Relaxed structures from a DFT study of the C vacancy at the Si core of the 90° Shockley partial in SiC (F-43m)

They can include metastable forms and reference structures, such as a clean host or a free molecule. Learned potentials proposed many of the starting structures, and made any amorphous part.

The defect in the dipole's cell (C287Si288, charge -1, net moment 1 μB), relaxed in r2SCAN:
575
Lattice="15.0888 -15.1411 0.0158 16.9147 15.1411 -0.0209 0 0 12.3218" pbc="T T T"
Si 17.458 -12.279 0.012
C 12.055 -10.417 0.014
Si 13.838 -9.779 0.012
C 8.446 -7.878 0.023
C 13.826 -7.884 0.01
Si 15.61 -7.253 0.007
Si 10.248 -7.243 0.01
C 15.648 -5.363 0.006
C 20.929 -5.378 0.004
Si 22.702 -4.787 0.021
Si 12.097 -4.718 0.007
Si 17.434 -4.731 0.002
Si 6.641 -4.64 0.02
C 22.755 -2.9 0.023
C 27.849 -2.919 0.008
C 12.205 -2.829 0.005
C 6.592 -2.72 0.02
Si 2.892 -2.183 0.016
Si 14.032 -2.201 0.002
C 2.619 -0.299 0.034
C 14.276 -0.317 -0.001
Si 0.817 0.324 0.006
Si 6.156 0.477 0.023
C 16.267 2.211 -0.005
C 27.267 2.157 0.007
Si 18.071 2.845 -0.007
Si 29.045 2.829 -0.004
C 12.848 4.744 0
C 18.151 4.738 0
C 23.548 4.686 0.031
Si 25.352 5.336 0.008
Si 14.615 5.366 0
Si 19.95 5.364 0.006
C 9.341 7.238 -0.005
C 14.632 7.248 0.004
C 19.975 7.266 0.004
Si 11.103 7.846 0.017
Si 16.399 7.886 0
Si 21.769 7.91 0.011
C 11.084 9.711 0.046
C 16.368 9.775 -0.003
C 21.759 9.821 0.004
Si 12.83 10.352 0.005
Si 18.136 10.415 -0.004
C 18.042 12.304 -0.011
Si 14.475 12.907 -0.016
Si 8.46 -2.077 0.078
Si 10.788 0.45 0.064
Si 23.542 2.76 0.066
Si 24.525 -2.325 0.17
C 25.057 -0.5 0.607
Si 8.544 0.213 1.027
C 26.592 -0.495 1.317
C 8.41 2.242 1.446
C 13.052 -12.937 1.549
C 20.022 -10.347 1.534
Si 16.506 -9.769 1.548
C 16.492 -7.882 1.546
C 21.775 -7.88 1.535
Si 23.547 -7.297 1.547
Si 18.262 -7.246 1.544
C 18.294 -5.364 1.543
Si 20.069 -4.752 1.544
Si 9.398 -4.699 1.545
Si 14.775 -4.73 1.548
C 20.151 -2.866 1.538
C 9.484 -2.833 1.534
C 14.884 -2.838 1.547
Si 11.336 -2.179 1.542
Si 16.695 -2.204 1.537
C 22.171 -0.38 1.488
C 11.669 -0.3 1.548
C 16.928 -0.317 1.521
Si 13.443 0.324 1.538
Si 18.753 0.313 1.496
Si 30.177 0.311 1.513
C 3.253 2.239 1.534
C 13.623 2.212 1.532
C 18.954 2.202 1.526
Si 15.405 2.844 1.534
Si 20.789 2.808 1.533
Si 4.97 2.928 1.519
Si 10.148 2.886 1.515
C 15.486 4.733 1.539
C 20.844 4.714 1.543
C 26.243 4.666 1.542
C 10.203 4.759 1.529
Si 6.696 5.401 1.503
Si 11.97 5.358 1.54
Si 17.268 5.369 1.539
C 17.291 7.261 1.541
Si 13.743 7.864 1.546
Si 19.075 7.899 1.542
C 13.715 9.744 1.548
C 19.051 9.796 1.538
Si 15.466 10.393 1.537
Si 20.837 10.45 1.54
C 15.375 12.28 1.525
Si 17.117 12.932 1.525
C 16.889 14.823 1.52
Si 14.815 -12.295 1.552
C 14.738 -10.406 1.551
Si 11.133 -9.806 1.556
C 11.134 -7.894 1.555
Si 12.932 -7.256 1.552
Si 7.548 -7.223 1.565
C 12.973 -5.357 1.553
C 23.544 -5.447 1.557
C 7.564 -5.293 1.558
Si 25.294 -4.842 1.624
C 3.846 -2.795 1.56
Si 21.926 -2.272 1.552
Si 26.968 -2.331 1.555
Si 5.643 -2.103 1.568
C 5.345 -0.224 1.596
Si 3.494 0.354 1.557
Si 26.269 2.728 1.554
Si 22.653 5.335 1.569
C 11.983 7.229 1.553
C 22.67 7.258 1.553
C 25.266 -2.997 1.715
C 24.381 2.109 1.657
Si 23.919 0.233 1.869
C 9.084 -0.312 2.905
Si 8.63 -2.127 3.05
C 29.279 -0.337 3.013
Si 21.337 0.27 3.017
Si 27.403 0.263 2.965
Si 7.571 2.92 2.99
C 7.574 4.79 3.034
C 15.712 -12.925 3.091
Si 17.463 -12.283 3.093
C 12.051 -10.426 3.093
C 17.392 -10.398 3.088
Si 13.835 -9.784 3.091
Si 19.146 -9.751 3.082
C 8.444 -7.886 3.103
C 13.826 -7.889 3.09
C 19.129 -7.879 3.084
Si 15.609 -7.255 3.087
Si 20.895 -7.273 3.077
Si 10.245 -7.246 3.101
C 15.649 -5.365 3.086
C 20.905 -5.414 3.083
C 10.275 -5.34 3.103
Si 22.671 -4.847 3.09
Si 12.088 -4.713 3.097
Si 17.433 -4.732 3.082
Si 6.661 -4.629 3.1
C 22.678 -3.019 3.088
C 27.851 -2.906 3.102
C 12.181 -2.813 3.105
C 17.537 -2.845 3.078
C 6.659 -2.667 3.1
Si 2.879 -2.189 3.089
Si 14.023 -2.196 3.091
Si 19.326 -2.222 3.075
C 2.627 -0.3 3.085
C 14.267 -0.311 3.091
C 19.543 -0.333 3.053
Si 0.828 0.324 3.071
Si 10.814 0.335 3.073
Si 16.082 0.322 3.074
C 10.997 2.225 3.054
C 16.272 2.21 3.071
C 21.654 2.159 3.096
C 27.242 2.162 3.067
C 5.806 2.361 3.068
Si 12.766 2.844 3.07
Si 18.076 2.841 3.07
Si 29.033 2.817 3.063
C 12.838 4.727 3.079
C 18.154 4.736 3.076
C 23.544 4.683 3.131
Si 25.352 5.329 3.09
Si 9.335 5.383 3.063
Si 14.609 5.358 3.079
Si 19.953 5.361 3.083
C 9.337 7.243 3.077
C 14.627 7.241 3.084
C 19.978 7.267 3.082
Si 11.105 7.838 3.099
Si 16.395 7.882 3.08
Si 21.774 7.912 3.089
C 11.092 9.694 3.127
C 16.364 9.771 3.077
C 21.769 9.834 3.081
Si 12.828 10.354 3.094
Si 18.131 10.411 3.075
C 18.033 12.299 3.067
Si 14.469 12.915 3.057
Si 6.01 0.512 3.206
Si 23.53 2.759 3.186
Si 24.359 -2.349 3.267
C 23.845 -0.513 3.731
Si 8.107 0.496 4.237
C 22.303 -0.501 4.403
C 26.735 -0.382 4.55
C 8.429 2.314 4.539
C 13.037 -12.94 4.625
Si 14.808 -12.301 4.63
C 14.733 -10.41 4.631
C 20.024 -10.358 4.629
Si 11.152 -9.787 4.637
Si 16.503 -9.772 4.628
C 11.146 -7.886 4.637
C 16.488 -7.885 4.627
C 21.777 -7.881 4.616
Si 12.939 -7.252 4.632
Si 23.547 -7.289 4.632
Si 7.546 -7.229 4.643
Si 18.258 -7.25 4.623
C 12.98 -5.358 4.63
C 18.288 -5.371 4.623
C 23.546 -5.431 4.642
C 7.554 -5.302 4.642
Si 20.062 -4.765 4.621
Si 9.375 -4.674 4.642
Si 14.779 -4.73 4.626
C 20.137 -2.89 4.619
C 3.813 -2.828 4.628
C 14.891 -2.841 4.624
Si 21.908 -2.328 4.61
Si 26.963 -2.274 4.633
Si 16.697 -2.203 4.619
Si 5.586 -2.141 4.631
C 16.927 -0.316 4.611
Si 3.42 0.338 4.646
Si 13.419 0.334 4.636
Si 18.733 0.317 4.598
Si 30.156 0.308 4.572
C 3.248 2.232 4.623
C 13.627 2.218 4.612
C 18.941 2.207 4.614
Si 15.411 2.844 4.612
Si 20.769 2.822 4.62
Si 26.338 2.807 4.64
Si 4.973 2.913 4.619
Si 10.182 2.893 4.588
C 15.488 4.733 4.618
C 20.836 4.722 4.627
C 26.279 4.71 4.626
C 10.21 4.763 4.603
Si 6.696 5.394 4.585
Si 11.976 5.364 4.621
Si 17.269 5.365 4.618
C 11.986 7.232 4.635
C 17.289 7.256 4.62
C 22.665 7.261 4.634
Si 13.746 7.864 4.625
Si 19.07 7.889 4.622
C 13.719 9.74 4.627
C 19.04 9.782 4.616
Si 15.466 10.396 4.616
Si 20.821 10.427 4.618
C 15.374 12.286 4.603
Si 17.116 12.933 4.604
C 16.89 14.825 4.585
Si 25.303 -4.83 4.682
C 25.281 -2.976 4.739
C 9.414 -2.753 4.652
Si 11.3 -2.157 4.655
C 5.163 -0.28 4.677
C 11.574 -0.273 4.674
C 24.555 2.142 4.743
Si 22.645 5.344 4.651
Si 24.989 0.259 4.955
C 7.816 -0.288 5.958
Si 21.509 0.262 6.047
Si 8.326 -2.139 6.114
C 19.629 -0.335 6.099
C 29.364 -0.34 6.129
Si 16.085 0.323 6.146
Si 27.569 0.262 6.084
C 21.686 2.16 6.137
C 5.867 2.26 6.142
C 11.067 2.345 6.144
Si 7.583 2.932 6.09
C 7.574 4.79 6.12
Si 9.34 5.383 6.141
C 18.035 12.3 6.149
Si 14.476 12.907 6.146
C 15.706 -12.926 6.172
Si 17.456 -12.283 6.172
C 12.055 -10.42 6.178
C 17.392 -10.394 6.168
Si 13.838 -9.78 6.174
Si 19.145 -9.739 6.16
C 8.445 -7.881 6.185
C 13.827 -7.886 6.173
C 19.135 -7.864 6.162
Si 15.61 -7.253 6.168
Si 20.907 -7.255 6.157
Si 10.246 -7.243 6.175
C 15.649 -5.363 6.167
C 20.929 -5.379 6.164
C 10.279 -5.335 6.169
Si 22.702 -4.788 6.181
Si 6.606 -4.691 6.18
Si 12.095 -4.717 6.169
Si 17.434 -4.73 6.163
C 22.755 -2.9 6.183
C 27.849 -2.918 6.169
C 6.528 -2.803 6.176
C 12.201 -2.827 6.165
C 17.541 -2.841 6.159
Si 2.881 -2.192 6.176
Si 14.034 -2.198 6.162
Si 19.337 -2.218 6.151
C 2.613 -0.306 6.193
C 14.29 -0.314 6.155
Si 0.813 0.322 6.166
Si 6.048 0.362 6.174
C 16.272 2.212 6.154
C 27.267 2.157 6.169
Si 18.072 2.844 6.153
Si 23.541 2.759 6.227
Si 29.045 2.827 6.159
Si 12.817 2.895 6.153
C 18.15 4.735 6.16
C 23.547 4.685 6.192
C 12.864 4.763 6.162
Si 25.351 5.334 6.17
Si 14.625 5.376 6.161
Si 19.947 5.358 6.166
C 9.339 7.24 6.154
C 14.636 7.255 6.165
C 19.967 7.256 6.165
Si 11.103 7.848 6.178
Si 16.401 7.888 6.161
Si 21.758 7.892 6.172
C 11.084 9.713 6.207
C 16.366 9.775 6.158
C 21.734 9.792 6.163
Si 12.83 10.353 6.166
Si 18.132 10.412 6.157
Si 24.525 -2.325 6.331
Si 10.908 0.496 6.277
C 25.057 -0.5 6.769
Si 8.81 0.508 7.311
C 26.592 -0.495 7.479
C 9.415 -2.731 7.638
C 22.17 -0.38 7.649
C 8.444 2.322 7.612
C 13.052 -12.937 7.711
Si 14.815 -12.296 7.714
C 14.738 -10.407 7.712
C 20.025 -10.36 7.686
Si 11.133 -9.804 7.719
Si 16.506 -9.77 7.709
C 11.134 -7.889 7.717
C 16.492 -7.882 7.707
C 21.775 -7.879 7.694
Si 12.933 -7.255 7.713
Si 23.546 -7.296 7.708
Si 7.548 -7.223 7.727
Si 18.262 -7.245 7.703
C 12.973 -5.356 7.712
C 18.294 -5.364 7.703
C 23.544 -5.446 7.718
C 7.555 -5.293 7.718
Si 20.069 -4.751 7.704
Si 9.374 -4.655 7.686
Si 14.776 -4.729 7.708
C 20.152 -2.866 7.699
C 3.83 -2.809 7.723
C 14.885 -2.836 7.706
Si 21.926 -2.271 7.713
Si 26.969 -2.331 7.717
Si 11.338 -2.152 7.69
Si 16.697 -2.201 7.698
Si 5.618 -2.137 7.738
C 11.753 -0.3 7.734
C 16.933 -0.315 7.683
Si 3.481 0.346 7.725
Si 13.493 0.326 7.711
Si 18.756 0.314 7.657
Si 30.179 0.311 7.676
C 3.255 2.232 7.693
C 13.642 2.219 7.696
C 18.955 2.202 7.688
Si 26.268 2.729 7.716
Si 15.417 2.849 7.698
Si 20.79 2.808 7.694
Si 4.977 2.91 7.674
Si 10.193 2.943 7.675
C 15.493 4.737 7.701
C 20.844 4.713 7.705
C 26.243 4.668 7.705
C 10.216 4.795 7.693
Si 22.653 5.334 7.731
Si 6.694 5.402 7.662
Si 11.985 5.377 7.701
Si 17.272 5.37 7.701
C 11.989 7.242 7.715
C 17.292 7.261 7.702
C 22.669 7.257 7.715
Si 13.748 7.871 7.707
Si 19.073 7.895 7.704
C 13.717 9.749 7.71
C 19.045 9.79 7.7
Si 15.468 10.396 7.699
Si 20.828 10.438 7.702
C 15.377 12.281 7.688
Si 17.118 12.932 7.689
C 16.893 14.823 7.685
Si 25.294 -4.841 7.785
C 5.323 -0.252 7.767
C 24.381 2.109 7.819
C 25.266 -2.996 7.876
Si 23.919 0.234 8.03
C 9.091 -0.259 9.027
Si 27.404 0.264 9.126
C 17.394 -10.398 9.247
Si 19.148 -9.751 9.237
C 19.13 -7.879 9.24
Si 15.61 -7.255 9.247
Si 20.896 -7.272 9.238
C 15.65 -5.365 9.246
C 20.906 -5.413 9.244
C 10.265 -5.301 9.246
Si 17.433 -4.732 9.243
C 22.678 -3.019 9.249
C 17.537 -2.844 9.239
Si 14.027 -2.192 9.247
Si 19.326 -2.221 9.236
Si 8.614 -2.077 9.223
C 19.543 -0.332 9.216
C 29.28 -0.337 9.175
Si 0.834 0.325 9.238
Si 10.853 0.344 9.232
Si 16.097 0.324 9.242
Si 21.338 0.271 9.179
C 11.008 2.237 9.21
C 16.278 2.213 9.237
C 27.243 2.163 9.228
C 5.809 2.366 9.226
Si 18.079 2.843 9.233
Si 29.034 2.818 9.225
Si 7.571 2.938 9.166
Si 12.778 2.851 9.23
C 12.843 4.734 9.239
C 18.156 4.738 9.239
C 7.573 4.803 9.194
Si 9.336 5.395 9.229
Si 14.614 5.362 9.24
Si 19.955 5.364 9.245
C 14.63 7.245 9.245
C 9.338 7.251 9.24
C 19.98 7.27 9.243
Si 16.398 7.885 9.242
C 16.366 9.773 9.24
C 21.772 9.839 9.243
Si 18.133 10.413 9.239
C 18.038 12.301 9.231
Si 14.47 12.916 9.219
C 15.714 -12.925 9.252
Si 17.464 -12.284 9.254
C 12.052 -10.425 9.254
Si 13.836 -9.783 9.251
C 8.445 -7.878 9.265
C 13.826 -7.889 9.25
Si 10.241 -7.226 9.254
Si 22.672 -4.846 9.251
Si 12.087 -4.704 9.251
Si 6.664 -4.618 9.264
C 27.852 -2.904 9.264
C 12.179 -2.809 9.253
C 6.661 -2.655 9.262
Si 2.885 -2.188 9.261
C 2.638 -0.299 9.259
C 14.294 -0.308 9.265
C 21.655 2.16 9.258
Si 23.53 2.761 9.348
C 23.545 4.686 9.293
Si 25.352 5.334 9.253
Si 11.107 7.843 9.261
Si 21.776 7.916 9.251
C 11.093 9.698 9.289
Si 12.83 10.356 9.256
Si 24.359 -2.348 9.428
Si 6.013 0.513 9.36
C 23.845 -0.513 9.892
Si 8.072 0.499 10.412
C 22.304 -0.5 10.564
C 26.735 -0.381 10.71
Si 30.157 0.309 10.734
C 8.421 2.332 10.692
Si 10.17 2.895 10.745
Si 6.698 5.4 10.749
C 16.892 14.826 10.748
C 13.038 -12.94 10.786
Si 14.81 -12.3 10.791
C 14.735 -10.409 10.792
C 20.022 -10.343 10.784
Si 11.151 -9.782 10.794
Si 16.504 -9.772 10.788
C 11.144 -7.877 10.79
C 16.489 -7.885 10.787
C 21.778 -7.877 10.779
Si 18.259 -7.25 10.782
Si 23.548 -7.286 10.796
Si 7.55 -7.215 10.806
Si 12.939 -7.249 10.789
C 12.978 -5.355 10.786
C 18.289 -5.371 10.783
C 23.547 -5.429 10.804
C 7.564 -5.281 10.803
Si 20.062 -4.765 10.782
Si 25.303 -4.829 10.844
Si 14.778 -4.729 10.785
Si 9.381 -4.644 10.806
C 20.137 -2.89 10.78
C 3.839 -2.807 10.795
C 14.889 -2.841 10.783
C 9.442 -2.72 10.815
Si 21.908 -2.328 10.771
Si 26.963 -2.274 10.794
Si 11.311 -2.159 10.808
Si 16.697 -2.203 10.78
Si 5.628 -2.1 10.809
C 11.577 -0.278 10.826
C 16.932 -0.316 10.78
Si 3.446 0.348 10.823
Si 13.42 0.334 10.798
Si 18.735 0.317 10.763
C 3.249 2.239 10.783
C 13.621 2.217 10.777
C 18.943 2.208 10.777
Si 15.408 2.845 10.776
Si 20.771 2.824 10.782
Si 26.339 2.809 10.801
Si 4.967 2.934 10.775
C 15.487 4.734 10.78
C 20.839 4.726 10.789
C 26.279 4.713 10.787
C 10.21 4.764 10.763
Si 11.975 5.363 10.782
Si 17.27 5.367 10.78
Si 22.648 5.35 10.813
C 11.987 7.232 10.796
C 17.292 7.259 10.782
C 22.67 7.27 10.796
Si 13.746 7.864 10.787
Si 19.076 7.896 10.784
C 13.72 9.74 10.789
C 19.051 9.791 10.779
Si 15.467 10.396 10.778
Si 20.835 10.445 10.783
C 15.375 12.286 10.765
Si 17.119 12.934 10.767
C 25.281 -2.975 10.901
C 5.205 -0.246 10.869
C 24.556 2.143 10.904
Si 24.989 0.259 11.116
Si 21.51 0.262 12.209
Si 27.569 0.263 12.244
C 15.707 -12.924 12.333
C 17.393 -10.391 12.329
Si 19.146 -9.734 12.322
C 19.135 -7.861 12.323
Si 20.907 -7.253 12.32
C 10.284 -5.341 12.325
C 17.54 -2.842 12.321
Si 19.337 -2.219 12.312
C 19.631 -0.335 12.262
C 29.362 -0.34 12.289
Si 16.077 0.322 12.311
C 21.687 2.161 12.299
C 5.842 2.332 12.304
C 11.022 2.298 12.301
Si 7.584 2.931 12.263
Si 12.782 2.87 12.315
C 7.577 4.795 12.284
Si 9.339 5.379 12.305
